Simulation summary

Crystal	Space group	Method	Rms displacement at 298 K (Ag, a) [Å]	Rms displacement at 298 K (Ag, b) [Å]	Rms displacement at 298 K (Ag, c) [Å]	Rms displacement at 298 K (Ba, a) [Å]	Rms displacement at 298 K (Ba, b) [Å]	Rms displacement at 298 K (Ba, c) [Å]
BaYAgTe2S	Cmcm	r²SCAN+rVV10	0.134	0.125	0.120	0.101	0.109	0.104